Calculated properties

1. TaReS3Te (space group P3m1): LDA (VWN) density of states within about 0.2 eV of the Fermi level 0.892 states/eV per atom, largest spin moment on one atom 0.000 μB
2. In4NP3 (space group R3m), (0001) in-plane biaxial strain of +3%, no out-of-plane cell relaxation: r2SCAN (remark: doubtful: the average over energy may be far from the value at the Fermi level itself, and can even change the other way) density of states within about 0.2 eV of the Fermi level 0.046 states/eV per atom
3. Ga3AlN2Sb2 (space group P3m1): rMGGAC density of states within about 0.2 eV of the Fermi level 0.200 states/eV per atom
4. TiCr2Mn (space group F-43m): LDA density of states within about 0.2 eV of the Fermi level 0.627 states/eV per atom, mean Fermi velocity 4.356 10⁵ m/s
5. W2RuAl (space group Cmmm): PBEsol density of states within about 0.2 eV of the Fermi level 0.802 states/eV per atom, Drude plasma energy (mean over directions) 6.088 eV, resistivity times mean free path, ρλ (mean over directions) 7.256 10⁻¹⁶ Ω m²
6. ScAgZn2 (space group Fm-3m): r2SCAN density of states within about 0.2 eV of the Fermi level 0.352 states/eV per atom, mean Fermi velocity 6.239 10⁵ m/s
7. ordered W0.8Mo0.2N (space group P-6m2): HSE06 density of states within about 0.2 eV of the Fermi level 0.431 states/eV per atom
8. TiSe (titanium monoselenide) (space group P6_3/mmc): optB86b-vdW density of states within about 0.2 eV of the Fermi level 0.627 states/eV per atom, mean Fermi velocity 2.523 10⁵ m/s
9. CaLi2As2 (space group P-3m1): HSE12 density of states within about 0.2 eV of the Fermi level 0.431 states/eV per atom
10. VMoSi2C4 (space group P3m1), at 4 GPa: HSE06 density of states within about 0.2 eV of the Fermi level 0.276 states/eV per atom
11. Ti6AuAs2 (space group P-62m): LDA density of states within about 0.2 eV of the Fermi level 0.703 states/eV per atom
12. InVSe2 (space group P-6m2), +2.25% shear strain between [0001] and [1-100]: HSE06 density of states within about 0.2 eV of the Fermi level 0.393 states/eV per atom, mean Fermi velocity 4.611 10⁵ m/s, energy relative to the unstrained cell 0.492 meV/atom, shear stress 0.323 GPa
13. ordered W0.375Mo0.625 (space group P4mm), lattice parameters set to Ta3Mo5 values: LDA (remark: doubtful) density of states within about 0.2 eV of the Fermi level 0.551 states/eV per atom
14. Pd4Zn2InSn (space group P4/mmm): r2SCAN density of states within about 0.2 eV of the Fermi level 0.332 states/eV per atom
15. Sr2ZnCd3Sn2Si2 (space group C2): HSE06 density of states within about 0.2 eV of the Fermi level 0.201 states/eV per atom
16. NiSe (nickel selenide) (space group R-3m): LDA density of states within about 0.2 eV of the Fermi level 0.749 states/eV per atom, mean Fermi velocity 4.122 10⁵ m/s
17. Zr2GaC (space group R-3m): N12 density of states within about 0.2 eV of the Fermi level 0.335 states/eV per atom, mean Fermi velocity 5.109 10⁵ m/s, Drude plasma energy (mean over directions) 4.083 eV, Drude plasma energy (in the basal plane) 4.650 eV, Drude plasma energy (along c) 2.601 eV, resistivity times mean free path, ρλ (mean over directions) 17.21 10⁻¹⁶ Ω m²
18. Ru2O5 (space group C2/m): PBEsol+SOC density of states within about 0.2 eV of the Fermi level 0.387 states/eV per atom
19. TaMoAu2 (space group Cmmm), lattice parameters set to TaMoIr2 values: PBEsol density of states within about 0.2 eV of the Fermi level 0.917 states/eV per atom, mean Fermi velocity 3.738 10⁵ m/s
20. Hf2TaSe4Te2 (space group C2/m): r2SCAN+D3(BJ) (remark: doubtful) density of states within about 0.2 eV of the Fermi level 0.339 states/eV per atom
21. NbTaSnSe6 (space group P3m1): HSE06 density of states within about 0.2 eV of the Fermi level 0.398 states/eV per atom
22. Rh2ZnAl (space group Fm-3m), +2% strain applied along the [001] axis: HSE06 density of states within about 0.2 eV of the Fermi level 0.219 states/eV per atom, mean Fermi velocity 9.977 10⁵ m/s, energy relative to the unstrained cell 3.779 meV/atom, uniaxial stress, positive in tension 4.492 GPa
23. InCu2Sn4 (space group R-3m), -1% biaxial strain in the (11-20) plane: HSE12 density of states within about 0.2 eV of the Fermi level 0.314 states/eV per atom, energy relative to the unstrained cell 1.140 meV/atom, mean in-plane stress, positive in tension -0.847 GPa
24. Zr2SiAsTe2 (space group P-4m2), under biaxial strain of +2.25% in the (001) plane: rVV10 density of states within about 0.2 eV of the Fermi level 0.261 states/eV per atom, energy relative to the unstrained cell 10.88 meV/atom, mean in-plane stress, positive in tension 3.135 GPa
25. Zn2Si (space group P-3m1): WC density of states within about 0.2 eV of the Fermi level 0.311 states/eV per atom, mean Fermi velocity 12.75 10⁵ m/s
26. CaCd2In (space group Fm-3m): r2SCAN-L density of states within about 0.2 eV of the Fermi level 0.374 states/eV per atom
27. SrLaO4 (space group Cm): WC (remark: doubtful: the average over energy may be far from the value at the Fermi level itself, and can even change the other way) density of states within about 0.2 eV of the Fermi level 1.145 states/eV per atom
28. LaZn2AlGe (space group Imm2): rSCAN density of states within about 0.2 eV of the Fermi level 0.319 states/eV per atom
29. CV2 (space group P-3m1): HSE06 density of states within about 0.2 eV of the Fermi level 0.330 states/eV per atom, mean Fermi velocity 2.839 10⁵ m/s
30. PtRuAl2 (space group Fm-3m), lattice parameters set to PtNiAl2 values: r2SCAN density of states within about 0.2 eV of the Fermi level 0.256 states/eV per atom, mean Fermi velocity 4.995 10⁵ m/s
31. ordered GaP0.75As0.25 (space group R-3m): HSE06 density of states within about 0.2 eV of the Fermi level 0.343 states/eV per atom
32. ZnNiP (space group I4/mmm), on the lattice of MgNiP: r2SCAN+rVV10 density of states within about 0.2 eV of the Fermi level 0.293 states/eV per atom